Computed values

r2SCAN with spin–orbit coupling gives Ag₂Zn₂TeO₆ (C2/m) a SOC-induced valence-band spin splitting of 0.00 meV, a VB spin-splitting coefficient α of 0.00 eV Å, a spin splitting of the conduction band of 0.00 meV and a k-linear conduction-band spin-splitting coefficient of 0.00 eV Å.

r2SCAN with spin–orbit coupling gives C16H15NO8 (P-1) a SOC-induced valence-band spin splitting of 0.00 meV, a VB spin-splitting coefficient α of 0.00 eV Å, a spin splitting of the conduction band of 0.00 meV and a k-linear conduction-band spin-splitting coefficient of 0.00 eV Å.

r2SCAN with spin–orbit coupling predicts that Ag₂SnGeSe₄ (Pmn2₁) has a SOC-induced valence-band spin splitting of 7 meV, a VB spin-splitting coefficient α of 0.09 eV Å and a spin splitting of the conduction band of 34 meV.

r2SCAN with spin–orbit coupling predicts that ordered MoSe₀.₅S₁.₅ (P3m1) has a SOC-induced valence-band spin splitting of 0.00 meV and a spin splitting of the conduction band of 3 meV.

r2SCAN with spin–orbit coupling predicts that TaICl₃ (Immm) has a SOC-induced valence-band spin splitting of 0.00 meV, a VB spin-splitting coefficient α of 0.00 eV Å, a spin splitting of the conduction band of 0.00 meV and a k-linear conduction-band spin-splitting coefficient of 0.00 eV Å.

r2SCAN with spin–orbit coupling gives Cs3BiBr6 (P42/m) a SOC-induced valence-band spin splitting of 0.00 meV, a VB spin-splitting coefficient α of 0.00 eV Å, a spin splitting of the conduction band of 0.00 meV and a k-linear conduction-band spin-splitting coefficient of 0.00 eV Å.

r2SCAN with spin–orbit coupling predicts that KInSnCl₄ (I4mm) has a SOC-induced valence-band spin splitting of 0.00 meV, a spin splitting of the conduction band of 16 meV and a k-linear conduction-band spin-splitting coefficient of 0.47 eV Å.

r2SCAN with spin–orbit coupling predicts that La₂MgTiO₆ (R-3) has a SOC-induced valence-band spin splitting of 0.00 meV, a VB spin-splitting coefficient α of 0.00 eV Å, a spin splitting of the conduction band of 0.00 meV and a k-linear conduction-band spin-splitting coefficient of 0.00 eV Å.